First-principles data

Task: estimate the N12-SX result for neutral antisite antimony on the phosphorus sublattice (Sb$_\text{P}$) in Ba1 P1 Sb2 [C2/m, #12] (32-atom cell).
Answer: theoretical maximum bandgap in the neighbourhood of the Fermi energy 0.249 eV and theoretical energy separation between the highest filled and lowest empty states 0.249 eV